Computed values

At the HSE06 hybrid DFT level, Al incorporated on the Si sublattice adjacent to a C monovacancy in 3C-silicon carbide (3C polytype, charge 0, spin 1/2, about Cs symmetry, nucleus: Si with 3 C at 1.86 to 1.91 Å, 3.22 Å from the atom with the most spin, mean of 2 alike) (remark: the isotropic part lacks core polarization) shows a smallest-magnitude principal value of the ²⁹Si hyperfine tensor of -75.0 MHz, a ²⁹Si principal hyperfine coupling constant (intermediate in magnitude) of -77.2 MHz and a ²⁹Si principal hyperfine coupling constant of largest magnitude of -107 MHz.